1. RuNiSi$_{2}$ (Pmn2$_{1}$), (100) surface plane, 4.5 Å thin film: HSE06 work function 4.63 eV
2. AgCuNiSn (F-43m), (110) surface, 4.4 Å film: PBE work function 4.20 eV
3. rutile VO$_{2}$, (100) surface plane, 11.5 Å thin film: PBE work function 5.78 eV; vs measured: VO2 (P21/c): work function 4.81 eV
4. CoNiGeSi, (001) film, about 9 Å thick (on the ordered crystal's own axes), with Pt for the outermost Co: LDA work function 4.89 eV
5. TiNbN2 (P-6m2), (11-20) surface, 4.4 Å film: PBEsol work function 3.85 eV
6. HfNbSeSTe$_{2}$, As substituting for Se (As$_{Se}$) in a sheet, substitution level 1/6: r2SCAN work function 4.85 eV
7. ordered TaAs$_{0.5}$P$_{0.5}$ (P-6m2), (11-20) surface plane, 8.3 Å thin film: revPBE work function 3.99 eV
8. VS$_{2}$ (R-3m), free-standing 2D crystal, layer count 3: PBE+D3(BJ) work function 5.47 eV